DFT results

At the scalar-relativistic ωB97M-V level, a single gas-phase pair of neutral F and Hf atoms (zero of energy at infinitely separated atoms, lowest electronic state obtained) (remark: not checked against measurements) shows an interaction energy (0.2 Å apart) of 10152.2 eV, an interaction energy (0.25 Å apart) of 6209.2 eV, an interaction energy (0.3 Å apart) of 4019.1 eV, an interaction energy (0.35 Å apart) of 2671.0 eV, an interaction energy (0.4 Å apart) of 1832.1 eV and an interaction energy (0.45 Å apart) of 1297.4 eV.
According to HSE06 (relaxed in HSE06), H_O (one H on an O site) in amorphous In-Ga-Zn oxide with In:Ga:Zn = 1:3:2 (at EF = E_CBM, against ½O2 and ½H2) (remark: a learned potential made the glass; not checked against measurements) has a standard deviation over sites of the formation energy (charge +1) of 0.47 eV.
According to rev-vdW-DF2 on r2SCAN+rVV10 geometries, one Ca atom on free-standing graphene with a four-atom vacancy (one C plus its three nearest neighbours removed) whose 6 rim atoms each carry one H (remark: the same calculation in r2SCAN+rVV10 missed its lab check) has a binding energy (at its deepest site, against the free atom, positive if bound) of 2.25 eV, an energy relative to the free atom (at the transition state for passing through) of -1.75 eV, an energy relative to an adatom on the pristine sheet (at its deepest site) of -1.34 eV and an energy relative to an adatom on the pristine sheet (at the transition state for passing through) of -0.84 eV.
At the r2SCAN+rVV10 level, a 2-atom Mo cluster on TiN(111), with a full layer of F in the places of the next N (lowest flat-lying form) (remark: an idealized termination) shows a shortest Mo-Mo distance within the cluster of 2.00 Å, a shortest distance to a surface F atom of 2.53 Å, a net Bader charge on the cluster of 0.22 e, a net Hirshfeld spin moment on the cluster of 0.1 μB and an adhesion energy against the free cluster frozen in this shape (positive if bound) of 0.40 eV.
According to PBEsol (partly with r2SCAN force constants) + T-matrix and Boltzmann transport, Se on O's site in β-Ga2O3 in C2/m (threefold (two octahedral Ga neighbors) O site, neutral, 1e20 defects/cm³, averaged over directions) (remark: the same calculation in r2SCAN missed its lab check) has a lattice thermal conductivity at 300 K (with only the defect's mass change) of 15.8 W/(m K) and a lattice thermal conductivity at 300 K (with only the defect's force-constant change) of 15.2 W/(m K).
At the HSE06 on r2SCAN+rVV10 geometries level, Ga-doped rocksalt Al0.75Sc0.25N with 16.7% of the cation sites substituted (stress-free, Al28Sc12Ga8N48 SQS supercell, one configuration) (remark: the same calculation in r2SCAN+rVV10 missed its lab check) shows an energy relative to the wurtzite phase of 256.3 meV per formula unit.
At the HSE06-D3(BJ)//r2SCAN+rVV10 level, the reaction Zn* + Cl* + HCOOH(g) → Zn(HCOO)* + HCl(g) at a top Zn atom (originally bonded to 4 Cl) on δ-phase ZnCl2(100) (lateral cell area of 1.82 nm²) (remark: not checked against measurements) shows a reaction energy of the ligand's uptake of 0.27 eV.
At the r2SCAN level, oxygen interstitial (O_i) in a-In-Ga-Zn-O with In:Ga:Zn = 2:1:1 (at a site where it rests at charge 0 as a peroxide ion, with O bonded to In at 2.25 Å, In at 2.38 Å, In at 2.43 Å, and O bonded to In at 2.27 Å, Ga at 2.34 Å, In at 2.47 Å) (remark: a learned potential made the glass; not checked against measurements, and a related check on crystals missed; one site in one model; includes a lasting rearrangement of the glass) shows a transition level above valence band (0/-2) of 0.71 eV.
At the LAK on r2SCAN geometries level, an H atom (neighbours Zn at 1.68 Å (which has 3 O), Ga at 1.77 Å (3 O); nearest O at 2.54 and 2.74 Å) at an O vacancy holding one H (charge 0; as H on metal; the missing O was bonded to 1 Ga and 3 Zn; nearest metals Ga at 1.6 Å, Zn at 2.0 Å, Zn at 2.1 Å, Zn at 2.8 Å and Ga at 3.2 Å) in amorphous ternary oxide containing gallium and zinc in a mole ratio of 1 to 5 (remark: not checked against measurements; a learned potential made the glass; this form is never the stable one in HSE06) shows an isotropic ¹H hyperfine coupling of 201 MHz, a principal ¹H hyperfine value (smallest in size) of 195 MHz, a principal ¹H hyperfine value (middle in size) of 197 MHz and a principal ¹H hyperfine value (largest in size) of 211 MHz.
At the PBEsol on rescaled r2SCAN geometries level, a suspended 1.65 nm diameter [10-10]-oriented nanowire of Os in P63/mmc (72-atom repeat unit, axial transport at 300 K) (remark: not checked against measurements; the k-mesh may miscount a channel) shows a ballistic conductance (Fermi level shifted by -0.2 eV) of 13.0 G₀, a ballistic conductance (Fermi level shifted by -0.1 eV) of 13.6 G₀, a ballistic conductance (Fermi level shifted by +0.1 eV) of 12.0 G₀ and a ballistic conductance (Fermi level shifted by +0.2 eV) of 13.0 G₀.
At the scalar-relativistic PBE0 level, a single gas-phase pair of neutral Cu and Nb atoms (lowest-energy electronic solution found, classical scattering integral over the repulsive part of the pair potential, energy as ECM) (remark: not checked against measurements) shows a momentum-transfer cross section (at 100 eV) of 3.84 Å², a momentum-transfer cross section (at 300 eV) of 2.43 Å², a momentum-transfer cross section (at 1000 eV) of 1.38 Å² and a momentum-transfer cross section (at 3000 eV) of 0.741 Å².
According to PBE0-D3(BJ) on r2SCAN+rVV10 geometries, one N2 molecule in amorphous SiO2 (at one cell's bottleneck, in a ring of 7 Si and 7 O atoms, centred 2.08 Å from the nearest atom of the undisturbed glass, closest contact N to O 2.65 Å) (remark: not checked against measurements; a learned potential made the glass) has a barrier to permeation (highest point of the easiest path through the glass, relative to the free gas) of 0.89 eV and a barrier to diffusion (highest point of the easiest path through the glass, relative to the lowest site) of 1.16 eV.
At the r2SCAN level, Ta substituting for Al at the Σ5 (210)[001] symmetric tilt grain boundary in L12 Al3Sc (0.89 solute atoms per nm²) (remark: not checked against measurements) shows a segregation energy from the same sort of site in bulk Al3Sc (negative if bound) (most stable site) of -0.75 eV.
At the PBE0-D3(BJ) level, the gas-phase reaction Co(MeCp)(cod) → Co(cod) + MeCp (cod: 1,5-cyclooctadiene) (remark: not checked against measurements) shows a bond dissociation enthalpy at 298 K of 358.8 kJ/mol and a reaction entropy at 298 K and 1 bar of 222 J/(mol K).
At the LC-ωPBE-D3(BJ)/SMD//B3LYP-D4 level, the aqueous cleavage of the Ge-H bond of Ge(SiH3)3-H (a cluster model of SiGe) by HF (3 further explicit waters, etchant at 1 mol/L, direct path with no adduct) (remark: this method missed its lab check; ωB97M-V's barriers for Ge and SiGe are far above those from measured etch rates) shows a Gibbs energy barrier at 25 °C (largest rise from the reactants or any minimum reached first) of 151.3 kJ/mol and a log10 of the Eyring rate per bond in s⁻¹ (25 °C, 1 mol/L of etchant) of -13.7.
At the PBEsol level, w-AlN:Dy with Dy at 16.7% of cation sites (stress-free, Al40Dy8N48 SQS supercell, one configuration) (remark: not checked against measurements) shows a lattice constant a of 3.229 Å and a lattice constant c of 5.083 Å.
According to r2SCAN+rVV10, a ferroelectric Pca2_1 HfO2(001) film sandwiched between N-terminated NbN(111) electrodes under short-circuit conditions (tFE = 8 cation layers, B1-NbN strained to the FE lattice, abrupt monodomain model, P vs. cubic fluorite) (remark: not checked against measurements; an electrode reconstructed) has an out-of-plane electric field in the film (negative if it opposes the polarization) of 5.9 MV/cm.
According to transition-state theory on optB88-vdW//r2SCAN+rVV10 (no better than guessing on published processes), the initial uptake of Mo(CO)6 after the inhibitor 1,2,4-triazole (100 Pa; a full layer wherever it stays) on bare W(110) versus amorphous Si3N4 with 4.3 NH2 and 4.3 NH per nm² (precursor at 10 Pa) (remark: r2SCAN+rVV10 missed its lab check on sticking probabilities; first steps on ideal surfaces, not a film's selectivity; one patch of a glass that a learned potential made; the slab has a lower form; this approach missed its lab check on selectivity; uptake on W(110) may be too high) has a log10 of the uptake rate on W(110) over that on Si3N4 (150 °C) of 10.4, a log10 of the uptake rate on W(110) over that on Si3N4 (250 °C) of 9.0 and a log10 of the uptake rate on W(110) over that on Si3N4 (350 °C) of 7.6.
At the RPBE level, a silicon dangling bond with two O back-bonds and one Si back-bond near the SiO2/Si(001) interface (model no. 2) (0.9 Å into the amorphous SiO2 from interface 1, total charge 0, reaction: Si• + HF → Si-F + H) (remark: one path at one site in one model; a route with other bond changes is lower; the released atom ends up bonded, not free; an end point may not be fully relaxed; more than one step, with one saddle converged; not checked against measurements) shows an energy of the transition state relative to the neutral dangling bond alone and HF in the gas of 0.95 eV.
At the vdW-DF2 level, the CH2/RuAl(110) adsorption system with a bare substrate (molecular adsorption, coverage 1.00 nm⁻²) shows a shortest bond from adsorbate C to surface Ru of 2.12 Å.
At the PBEsol (partly with r2SCAN force constants) + T-matrix and Boltzmann transport level, the point defect Mo_{i} in wurtzite AlN in P63mc (uncharged defects, concentration 1×10^20 cm^-3) (remark: the same calculation in r2SCAN missed its lab check; from a small supercell, whose images affect the defect strongly) shows a mean phonon-defect scattering rate from the force-constant change alone (2 THz) of 0.30 ns⁻¹, a mean phonon-defect scattering rate from the force-constant change alone (3 THz) of 1.5 ns⁻¹, a mean phonon-defect scattering rate from the force-constant change alone (4 THz) of 5.1 ns⁻¹, a mean phonon-defect scattering rate from the force-constant change alone (6 THz) of 100 ns⁻¹, a mean phonon-defect scattering rate from the force-constant change alone (8 THz) of 160 ns⁻¹ and a mean phonon-defect scattering rate from the force-constant change alone (12 THz) of 230 ns⁻¹.
At the r2SCAN level, interstitial F in Ta3N5 in Cmcm shows a Bader charge of the F atom (defect charge -1) of -0.77 e.
According to r2SCAN-D4//ωB97X-D3(BJ), gaseous Zn(tBu)2 (name: bis(tert-butyl)zinc) (remark: not checked against measurements; the ion is at best metastable) has an adiabatic electron affinity of -0.10 eV and an anion vertical detachment energy of 0.55 eV.
At the transition-state theory on optB88-vdW//r2SCAN+rVV10 level, the reaction O-H* + MoCl5 → O-MoCl4* + HCl at a full inhibitor layer of acetylacetone (enol) (bound by Hacac + OH* → C5H7O2* + H2O; 2.8 per nm²), less one molecule per cell, on OH-covered Cu2O(100) (5.6 bridging OH per nm²), a model for native Cu oxide (1.43 nm² slab cell, gas phase at 10 Pa) (remark: not checked against measurements; an unconfirmed saddle; with estimated vibrations) shows a log10 of the net rate per site in s⁻¹, ignoring competing reactions (250 °C) of 3.9, a log10 of the net rate per site in s⁻¹, ignoring competing reactions (400 °C) of 4.1 and a log10 of the net rate per site in s⁻¹, ignoring competing reactions (550 °C) of 4.0.
At the r2SCAN level, an O atom (of a hydroxyl; neighbours Ga at 1.89 Å (which has 4 O), Zn at 1.97 Å (4 O); H at 0.966 Å; 0.97 Å from the defect) at an O vacancy holding two H (charge +2; as one H on metal and a hydroxyl; the missing O was bonded to 2 Ga and 1 Zn; nearest metals Ga at 1.7 Å, Ga at 1.9 Å, In at 4.0 Å, Ga at 4.0 Å and Zn at 4.2 Å) in amorphous InGaZnO4 of low density (5.24 g/cm³) (remark: not checked against measurements; a learned potential made the glass; without the cell's charged background, about 0.2 eV higher per unit of positive charge; with the core hole its sign may differ) shows an initial-state O 1s binding-energy shift (relative to its element's mean in the defect-free film) of 1.24 eV and an initial-state O 1s binding-energy shift (relative to the same atom without the defect) of 1.39 eV.
According to r2SCAN, an O atom (bonded to 2 In, 1 Ga and 1 Zn; 3.55 Å from the defect) at an O vacancy holding one H (charge +1; as H on metal; the missing O was bonded to 3 In; nearest metals In at 2.1 Å, In at 2.1 Å, In at 2.1 Å, Ga at 3.5 Å and In at 3.8 Å) in non-crystalline In–Ga–Zn oxide with [In]:[Ga]:[Zn] = 3:1:1 (remark: not checked against measurements; a learned potential made the glass; without the cell's charged background, about 0.2 eV higher per unit of positive charge; with the core hole its sign may differ) has an initial-state O 1s binding-energy shift (relative to its element's mean in the defect-free film) of -0.42 eV and an initial-state O 1s binding-energy shift (relative to the same atom without the defect) of 0.02 eV.
According to rev-vdW-DF2, 1L-BN on polar 1L-CuInP2Se6 (√7×√7 supercell stacked on 1×1 with a 19° rotation, lattice mismatch taken up by the polar layer, whose dipole points away from the BN on its side without Cu) (remark: not checked against measurements) has a valence band maximum relative to the vacuum above of -5.920 eV and a conduction band minimum relative to the vacuum above of -5.184 eV.
At the ωB97M-V without VV10//ωB97X-D3(BJ) level, gaseous ScH2(NH2) (name: amidodihydridoscandium) (remark: not checked against measurements) shows a mean static electronic polarizability of 7.96 Å³.
At the r2SCAN+rVV10 level, Ce-substituted Pca2₁ Hf0.5Zr0.5O2, 12.5% of cation sites (zero external stress, single Hf14Zr14Ce4O64 SQS cell, concerted ferroelectric switching by O migration across the cation layers via Pbcm) (remark: not checked against measurements) shows a switching barrier of 144.7 meV per formula unit, an energy of the reversed state relative to the start, with the dopants left in place of 0.1 meV per formula unit and a spontaneous polarization (half the charge switched along c) of 70.7 μC/cm².
At the r2SCAN + Landauer transport level, the Σ5 (430)/(100)[001] asymmetric tilt grain boundary in fcc Ag (remark: this method missed its lab check) shows a specific resistance of 0.209 fΩ m², a mean electron reflection probability (incident from the (430) grain) of 17.8 %, a mean electron reflection probability (incident from the (100) grain) of 13.3 % and a Landauer conductance per area of 0.7424 ×10¹⁵ S/m².
According to LAK on r2SCAN geometries, F-43m InP with [C_P] = 1.2×10²¹ cm⁻³ (6.25% of P sites) (without spin-orbit coupling, r2SCAN+rVV10 cell size and shape kept as before doping, periodically spaced neutral dopants) (remark: not checked against measurements) has a Fermi level below the valence band edge of 0.246 eV and a Fermi level below the conduction band edge of 1.619 eV.
At the transition-state theory on CCSD(T)//ωB97M-V level, the gas-phase reaction HfCl3(OiPr) → HfHCl3 + Me2CO (remark: not checked against measurements; the saddle lies below the separated products) shows a log10 of the high-pressure rate constant in s⁻¹ (200 °C) of -11.3, a log10 of the high-pressure rate constant in s⁻¹ (300 °C) of -6.1 and a log10 of the high-pressure rate constant in s⁻¹ (400 °C) of -3.3.